aqueous [Ga(H2NSO3)(H2O)5]²⁺, octahedral, singlet, ligand bound by 1 sulfuryl O; ligand, in any protonation state: sulfamate
functional: ωB97M-V/SMD//B3LYP-D4 with no outer waters
intrinsic atomic orbital charge on Ga: 1.39 e
intrinsic atomic orbital charge on the H2NSO3 ligand: -0.54 e
mean intrinsic atomic orbital charge per water ligand: 0.23 e
intrinsic atomic orbital charge on the most positive H: 0.458 e

[Ga(C<sub>4</sub>H<sub>4</sub>O<sub>4</sub>)(H<sub>2</sub>O)<sub>5</sub>]⁺ dissolved in water, octahedral, singlet, ligand bound by 1 carboxyl O; ligand, in any protonation state: succinate
functional: ωB97M-V/SMD//B3LYP-D4 with no outer waters
intrinsic atomic orbital charge on Ga: 1.37 e
intrinsic atomic orbital charge on the succinate ligand: -1.31 e
mean intrinsic atomic orbital charge per water ligand: 0.19 e
intrinsic atomic orbital charge on the most positive H: 0.453 e

aqueous [Ga(NCS)(H2O)5]²⁺, octahedral, singlet, ligand bound by 1 N; ligand, in any protonation state: thiocyanate
functional: ωB97M-V/SMD//B3LYP-D4 with no outer waters
intrinsic atomic orbital charge on Ga: 1.37 e
intrinsic atomic orbital charge on the NCS ligand: -0.59 e
mean intrinsic atomic orbital charge per water ligand: 0.24 e
intrinsic atomic orbital charge on the most positive H: 0.454 e

aqueous [Ga(C<sub>7</sub>H<sub>5</sub>O<sub>2</sub>)(H<sub>2</sub>O)<sub>5</sub>]²⁺ ion, octahedral, singlet, ligand bound by 1 carboxyl O; ligand, in any protonation state: benzoate
functional: ωB97M-V/SMD//B3LYP-D4 with no outer waters
intrinsic atomic orbital charge on Ga: 1.40 e
intrinsic atomic orbital charge on the benzoate ligand: -0.52 e
mean intrinsic atomic orbital charge per water ligand: 0.23 e
intrinsic atomic orbital charge on the most positive H: 0.455 e

aqueous [Ga(C<sub>3</sub>H<sub>6</sub>NO<sub>3</sub>)(H<sub>2</sub>O)<sub>4</sub>]²⁺ ion, octahedral, singlet, ligand bound by 1 amine N and 1 carboxyl O, protonated at alcohol O; ligand, in any protonation state: L-serinate
functional: ωB97M-V/SMD//B3LYP-D4 with no outer waters
intrinsic atomic orbital charge on Ga: 1.36 e
intrinsic atomic orbital charge on the L-serinate ligand: -0.25 e
mean intrinsic atomic orbital charge per water ligand: 0.22 e
intrinsic atomic orbital charge on the most positive H: 0.454 e

[Ga(NO<sub>3</sub>)<sub>2</sub>(H<sub>2</sub>O)<sub>4</sub>]⁺ dissolved in water, octahedral, singlet, ligand bound by 2 O; ligand, in any protonation state: nitrate
functional: ωB97M-V/SMD//B3LYP-D4 with no outer waters
intrinsic atomic orbital charge on Ga: 1.36 e
mean intrinsic atomic orbital charge per NO3 ligand: -0.64 e
mean intrinsic atomic orbital charge per water ligand: 0.23 e
intrinsic atomic orbital charge on the most positive H: 0.456 e

[Ga(C<sub>2</sub>H<sub>2</sub>O<sub>2</sub>S)(H<sub>2</sub>O)<sub>4</sub>]⁺ dissolved in water, octahedral, singlet, ligand bound by 1 carboxyl O and 1 thiol S; ligand, in any protonation state: thioglycolate
functional: ωB97M-V/SMD//B3LYP-D4 with no outer waters
intrinsic atomic orbital charge on Ga: 1.13 e
intrinsic atomic orbital charge on the thioglycolate ligand: -1.02 e
mean intrinsic atomic orbital charge per water ligand: 0.22 e
intrinsic atomic orbital charge on the most positive H: 0.449 e

aqueous [Ga(C<sub>3</sub>H<sub>3</sub>O<sub>4</sub>)(H<sub>2</sub>O)<sub>5</sub>]²⁺ ion, octahedral, singlet, ligand bound by 1 carboxyl O, protonated at carboxyl O; ligand, in any protonation state: malonate
functional: ωB97M-V/SMD//B3LYP-D4 with no outer waters
intrinsic atomic orbital charge on Ga: 1.39 e
intrinsic atomic orbital charge on the malonate ligand: -0.48 e
mean intrinsic atomic orbital charge per water ligand: 0.22 e
intrinsic atomic orbital charge on the most positive H: 0.456 e

[Ga(C<sub>2</sub>H<sub>3</sub>O<sub>2</sub>)<sub>2</sub>(H<sub>2</sub>O)<sub>4</sub>]⁺ dissolved in water, octahedral, singlet, ligand bound by 2 carboxyl O; ligand, in any protonation state: acetate
functional: ωB97M-V/SMD//B3LYP-D4 with no outer waters
intrinsic atomic orbital charge on Ga: 1.34 e
mean intrinsic atomic orbital charge per acetate ligand: -0.53 e
mean intrinsic atomic orbital charge per water ligand: 0.18 e
intrinsic atomic orbital charge on the most positive H: 0.447 e

aqueous [Ga(NH3)4(H2O)2]³⁺, octahedral, singlet
functional: ωB97M-V/SMD//B3LYP-D4 with no outer waters
intrinsic atomic orbital charge on Ga: 1.32 e
mean intrinsic atomic orbital charge per ammonia ligand: 0.31 e
mean intrinsic atomic orbital charge per water ligand: 0.22 e
intrinsic atomic orbital charge on the most positive H: 0.445 e

aqueous [GaCl3(H2O)], tetrahedral, singlet
functional: ωB97M-V/SMD//B3LYP-D4 with no outer waters
intrinsic atomic orbital charge on Ga: 0.94 e
mean intrinsic atomic orbital charge per Cl ligand: -0.40 e
intrinsic atomic orbital charge on the water ligand: 0.26 e
intrinsic atomic orbital charge on the most positive H: 0.463 e

aqueous [Ga(C<sub>2</sub>H<sub>3</sub>N<sub>3</sub>)(OH)(H<sub>2</sub>O)<sub>4</sub>]²⁺ ion, octahedral, singlet, ligand bound by 1 ring N, protonated at ring N; ligand, in any protonation state: 1,2,3-triazole
functional: ωB97M-V/SMD//B3LYP-D4 with no outer waters
intrinsic atomic orbital charge on Ga: 1.33 e
intrinsic atomic orbital charge on the 1,2,3-triazole ligand: 0.34 e
intrinsic atomic orbital charge on the hydroxide ligand: -0.55 e
mean intrinsic atomic orbital charge per water ligand: 0.22 e
intrinsic atomic orbital charge on the most positive H: 0.449 e